crystal & space group & case & theory & remark & result & experiment \\
\hline
CoNi & R-3m & - & DFT-PBEsol & - & ΔEf 0.00 eV per atom & - \\
CuBa2O3 & No. 71 & cerium incorporated on the barium sublattice (Ce(Ba)), 1-in-10 replacement & LDA+SOC & - & density of states within about 0.4 eV of the Fermi energy 0.369 states/eV per atom & - \\
Pt8PdAl2 & C2/m & - & EAM (force field) & - & lowest zone-centre optic mode frequency (negative when imaginary) 72.40 cm-1 & - \\
Ga2Cu3Pd4 & No. 164 & - & DFT (LDA) & doubtful: it includes the strain energy of another functional's geometry & ΔEf -0.39 eV per atom & - \\
ordered Hg0.5Zn0.5Te & No. 1 & cadmium incorporated on the zinc sublattice (Cd(Zn)) (site 1 of 3), 1-in-6 replacement & DD-r2SCANH & - & calculated largest eigenvalue gap in the neighborhood of the Fermi level 0.873 eV; calculated energy gap between occupied and unoccupied states 0.873 eV & - \\
ferroelectric NbLiO3 & - & bismuth incorporated on the lithium sublattice (Bi(Li)), 1-in-8 replacement & PBEsol0 & doubtful: the moment doesn't fit the electron count, so bands are partly filled on this k-mesh & calculated largest eigenvalue gap in the neighborhood of the Fermi level 3.344 eV; calculated energy gap between occupied and unoccupied states 0.000 eV; total magnetization of the cell 0.750 μB; maximum site-projected spin moment 0.169 μB & undoped NbLiO3 (R3c): optical gap = 3.8 eV (single crystal, onset of fundamental absorption, approximate) \\
Pb2Si2GeC3 & No. 38 & - & PET-MAD-S 1.6 (machine-learned potential) & - & atomic volume 17.3 Å³ per atom & - \\
YHBrI & P63mc & sheet, 1 layer & HISS & doubtful & ionisation energy 7.05 eV & - \\
ZrHf2S4Se2 & No. 5 & 2D sheet, 1-layer-thick film & HSEsol & - & electron affinity (EA) 5.03 eV & - \\
IrPdCoNiSi2 & Pmm2 & - & DFT-PBEsol & - & atomic volume 12.2 Å³ per atom & - \\
GaPt3Sc4(11-20) surface & No. 166 & d_slab = 6.9 Å & DFT-r2SCAN & - & density of states within about 0.2 eV of the Fermi energy 0.608 states/eV per atom & - \\
Ca2YCu2 & P4/mbm & Mn substituting for Cu, 1 in 12 & DFT-PBEsol & - & energy of substitution 1.44 eV & - \\
TaNa2CsSe3S & No. 8 & - & DFT-PBEsol & - & density 4.197 g/cc; mean nearest-neighbour (NN) spacing 2.599 Å; a-axis length 8.967 Å; cell parameter along the b axis 10.79 Å; unit-cell edge length c 6.670 Å; ∠(a, c) of the conventional cell 129.6 degrees & - \\
MnZnFe4O8 & F-43m & neutral Mn-on-Fe antisite, 28-atom cell & DFT-PBEsol & - & density of states within about 0.4 eV of the Fermi energy 0.617 states/eV per atom; spin polarization near the Fermi level -84.36 %; total magnetization of the cell 19 μB; maximum site-projected spin moment 3.596 μB & - \\
ZnFeSc2B & No. 12 & - & GAM & - & calculated VBM–CBM gap 0.00 eV & - \\
ordered Si0.5Ge0.375Sn0.125 & No. 38 & neutral missing silicon atom (v(Si)) (next to 4 Si), 32-site supercell, all Δμ = 0 relative to the elemental phases & PET-MAD-S 1.6 (machine-learned potential) & - & formation energy E_f 1.76 eV & - \\
Y4PdZn2Al & R-3m & - & DFT-r2SCAN & - & calculated VBM–CBM gap 0.00 eV & - \\
BiAs3S6 & No. 11 & - & rVV10 & - & ΔEf -0.29 eV per atom & - \\
Ge4C & No. 12 & - & PET-OMat-S (machine-learned potential) & - & elastic Debye temperature θD 395.8 K & - \\
SnCdAs2 & No. 115 & - & rev-vdW-DF2 & - & atomic volume 28.9 Å³ per atom & - \\
Pb6SeS5 & No. 189 & - & DFT-PBEsol & - & calculated VBM–CBM gap 0.00 eV & - \\
AlGa5N5As & No. 143 & neutral missing gallium atom (v(Ga)) (site 3 of 3), 36 atoms per supercell & DFT-HSE06 & - & calculated largest eigenvalue gap in the neighborhood of the Fermi level 1.445 eV; calculated energy gap between occupied and unoccupied states 0.204 eV; total magnetization of the cell 3 μB; maximum site-projected spin moment 0.585 μB & - \\
Rb2SbF5(001) surface & No. 63 & d_slab = 6.8 Å & HISS+SOC & - & electron affinity (EA) 1.24 eV & - \\
Cu3Ag5(100) surface & No. 12 & d_slab = 4.5 Å & DFT-HSE06 & - & calculated VBM–CBM gap 0.00 eV & - \\